Calculated properties

When copper-site lead (PbCu) in Cu₂In₂S₃Te in C2 (on 1 of 8 sublattice sites) is calculated with r2SCAN+SOC (remark: doubtful: it includes the strain energy of another functional's geometry), the energy of substitution is 1.33 eV.

When selenium-site bismuth (BiSe) (site 5 of 7) in Hf₂Ta₂Se₇Te in Pm (on 1 of 14 sublattice sites) is calculated with rev-vdW-DF2 (remark: doubtful: it includes the strain energy of another functional's geometry), the energy of substitution is 2.31 eV.

We ran PET-MAD-S 1.6 (machine-learned potential) on Nb substituting for Ta in HfTiTa2Ge2 in I4mm (1 in 10) and found that its energy of substitution is -0.21 eV.

When indium-site cadmium (CdIn) in InGa₅Sb₆ in P1 (on 1 of 4 sublattice sites) is calculated with HSE06 (remark: doubtful), the energy of substitution is 0.61 eV.

We ran r2SCAN on Cu substituting for Zn (site 6 of 7) in CdZn7Te8 in Cm (1 in 21) and found that its energy of substitution is 1.33 eV.

We ran r2SCAN+D4 on Br substituting for Se in CuGa2AsSe2 in I-4m2 (1 in 10) and found that its energy of substitution is 1.12 eV.

We ran PET-MAD-S 1.6 (machine-learned potential) on Ga substituting for B in Ca2IrB in R3m (1 in 13) and found that its energy of substitution is -0.70 eV.

When O substituting for N (site 1 of 3) in Ga3AlN3P in Pm (1 in 12) is calculated with SevenNet-0 (machine-learned potential), the energy of substitution is -2.05 eV.

We ran r2SCAN+rVV10 on nickel-site palladium (PdNi) in Y₁₂Ni₆Sn in Im3̄ (on 1 of 12 sublattice sites) and found that its energy of substitution is -0.91 eV.

When Hf substituting for Zr in Ba2ScZrO6 in Fm-3m (1 in 4) is calculated with HSE06, the energy of substitution is -0.19 eV.

We ran PBEsol on aluminum-site gallium (GaAl) in Y₄AlS₃ in Cmmm (on 1 of 4 sublattice sites) and found that its energy of substitution is -1.01 eV.

When oxygen-site bromine (BrO) (6-fold site) in T′-La₂CuO₄ in I4/mmm (on 1 of 20 sublattice sites) is calculated with PBEsol, the energy of substitution is 2.19 eV.

We ran PET-OMat-S (machine-learned potential) on gallium-site zinc (ZnGa) in Fe₄CoGa in P4/mmm (on 1 of 4 sublattice sites) and found that its energy of substitution is 0.38 eV.

When gallium-site indium (InGa) (next to 4 As) in Ga₃Al₃P₄As₂ in P4̄m2 (on 1 of 12 sublattice sites) is calculated with r2SCAN+rVV10, the energy of substitution is 0.41 eV.

When germanium-site silicon (SiGe) in Mn₂Ge in P6₃/mmc (on 1 of 12 sublattice sites) is calculated with MACE-MPA-0 (machine-learned potential), the energy of substitution is -0.65 eV.

When cadmium-site gallium (GaCd) in AgCuCdSiTe₄ in I4̄ (on 1 of 5 sublattice sites) is calculated with r2SCAN+D4 (remark: doubtful), the energy of substitution is 0.96 eV.